First-principles data

Crystal & Symmetry & Functional & Remark & ΔE relative to the Fmm2 configuration [meV/atom] \\
\hline
orthorhombic Cu2CdSnS2Se2 & Amm2, #38 & PBEsol & - & -0.942 \\
Cu2HgSnS2Se2 & Ama2 & r2SCAN0 & doubtful: it includes the strain energy of another functional's geometry & 23.30 \\
Cd2Zn2SeTe3 & Pmm2 & HSEsol & doubtful: it includes the strain energy of another functional's geometry & 2.882 \\
monoclinic Ag2HgSnS2Se2 & Cm, #8 & PBEsol & - & -0.977 \\
monoclinic Zr2Ti2Si3GeTe4 & Pm, #6 & r²SCAN & doubtful: it includes the strain energy of another functional's geometry & 3.300 \\
monoclinic Li2CdGeSe2Te2 & C2, #5 & SCAN+rVV10 & doubtful: it includes the strain energy of another functional's geometry & -4.660 \\
triclinic Ag2SnSiTe4 & P1, #1 & optPBE-vdW & doubtful: it includes the strain energy of another functional's geometry & 39.75 \\
Li2HgSnS2Te2 & C2 & HSE06 & doubtful: it includes the strain energy of another functional's geometry & -12.03 \\